## V2CrIr2CuAl2 [P-4m2]
r2SCAN results
ρλ along the worst axis: 181 ×10⁻¹⁶ Ω m²

## Ca3RhZn [Pmmn]
r2SCAN results
ρλ along the worst axis: 31.9 ×10⁻¹⁶ Ω m²

## AuSr2 [Pnnm, #58]
r2SCAN results
ρλ along the worst axis: 35.6 ×10⁻¹⁶ Ω m²

## LaPd2Rh3 [P6/mmm, #191]
r2SCAN results
ρλ along the worst axis: 11.3 ×10⁻¹⁶ Ω m²

## NbSiZr [P4/nmm, #129]
r2SCAN results
ρλ along the worst axis: 25.9 ×10⁻¹⁶ Ω m²

## AuCa2CuSb2 [Pm, #6]
r2SCAN results
ρλ along the worst axis: 854 ×10⁻¹⁶ Ω m²

## CsF7Pb2 [Cmmm, #65]
r2SCAN results
ρλ along the worst axis: 72.6 ×10⁻¹⁶ Ω m²

## Al2Pt3 [P-3m1, #164]
r2SCAN results
ρλ along the worst axis: 10.4 ×10⁻¹⁶ Ω m²

## ThFe2SiC [Cmcm]
r2SCAN results
ρλ along the worst axis: 142 ×10⁻¹⁶ Ω m²

## Mn4NbTa [P-3m1, #164]
r2SCAN results
ρλ along the worst axis: 27.6 ×10⁻¹⁶ Ω m²

## PdTaTi [P4/nmm, #129]
r2SCAN results
ρλ along the worst axis: 15.1 ×10⁻¹⁶ Ω m²

## Ag4Al3Sr2 [Fmmm, #69]
r2SCAN results
ρλ along the worst axis: 16.4 ×10⁻¹⁶ Ω m²

## Y2NiPd [P21/m]
r2SCAN results
ρλ along the worst axis: 24.0 ×10⁻¹⁶ Ω m²

## AlCFe2Mn [C2/m, #12]
r2SCAN results
ρλ along the worst axis: 29.2 ×10⁻¹⁶ Ω m²

## AgBiPtTe3 [Pnma, #62]
r2SCAN+rVV10 results
ρλ along the worst axis: 122 ×10⁻¹⁶ Ω m²

## Sr8Y [I4/mmm]
r2SCAN results
ρλ along the worst axis: 61.1 ×10⁻¹⁶ Ω m²
spin polarization P of the electric current: -18 %

## HfN4ScY2 [P2/m, #10]
r2SCAN results
ρλ along the worst axis: 19.1 ×10⁻¹⁶ Ω m²

## CuNbPdTi [P4mm, #99]
r2SCAN results
ρλ along the worst axis: 17.9 ×10⁻¹⁶ Ω m²

## N4ScY2Zr [P2/m, #10]
r2SCAN results
ρλ along the worst axis: 19.5 ×10⁻¹⁶ Ω m²

## BaGeIrSr [R3m, #160]
r2SCAN+rVV10 results
ρλ along the worst axis: 100 ×10⁻¹⁶ Ω m²

## Fe6Si5 [C2/m, #12]
r2SCAN results
ρλ along the worst axis: 28.3 ×10⁻¹⁶ Ω m²
spin polarization P of the electric current: 69 %

## SrAg2RhF8 [P2/m]
r2SCAN results
ρλ along the worst axis: 105 ×10⁻¹⁶ Ω m²
spin polarization P of the electric current: -100 %

## AsLa4Te3 [Cmmm, #65]
r2SCAN+rVV10 results
ρλ along the worst axis: 27.3 ×10⁻¹⁶ Ω m²

## Ir2La2Mg [C2/c, #15]
r2SCAN results
ρλ along the worst axis: 49.7 ×10⁻¹⁶ Ω m²

## Sn2Sr [P-3m1, #164]
r2SCAN results
ρλ along the worst axis: 239 ×10⁻¹⁶ Ω m²

## FeNiRuTa [Pmmm, #47]
r2SCAN results
ρλ along the worst axis: 13.5 ×10⁻¹⁶ Ω m²
spin polarization P of the electric current: -41 %

## Co6FeRh [Amm2, #38]
r2SCAN results
ρλ along the worst axis: 9.93 ×10⁻¹⁶ Ω m²
spin polarization P of the electric current: 53 %

## As4AuNi [P2_1/c, #14]
r2SCAN results
ρλ along the worst axis: 16.8 ×10⁻¹⁶ Ω m²

## In2Rh3Sn [P-3m1, #164]
r2SCAN results
ρλ along the worst axis: 11.3 ×10⁻¹⁶ Ω m²
spin polarization P of the electric current: 34 %

## AsLa6S2Se3 [C2/m, #12]
r2SCAN+rVV10 results
ρλ along the worst axis: 28.4 ×10⁻¹⁶ Ω m²

## CuO6SbTe [P-31c, #163]
r2SCAN+U results
ρλ along the worst axis: 427 ×10⁻¹⁶ Ω m²

## Mo2NbV [Pmma, #51]
r2SCAN results
ρλ along the worst axis: 10.3 ×10⁻¹⁶ Ω m²